DFT results

crystal  system  method  remark  result
TiN(111) with a mixed O/OH termination (O:OH = 2:1) filling all sites of the next N layer  N atom (in C7H18NSi, which has no bond to the surface; bonded to H, 2 C and Si; donating an H bond to O) of reacted trimethyl(pyrrolidino)silane (turned into C7H18NSi (with H from the slab, with no bond to the surface)), coverage 1.08 per nm²  r2SCAN on r2SCAN+rVV10 geometries  an idealized termination; other products may be lower  Q_Bader of N (ground state) -1.42 e
electron-attachment-induced fragmentation of vapor-phase FeOCl2 into FeOCl⁻ and neutral Cl  -  ωB97M-V//ωB97X-D3(BJ)  not checked against measurements; unsure, as CCSD(T) disagrees  thermochemical reaction threshold ΔE(0 K) -0.56 eV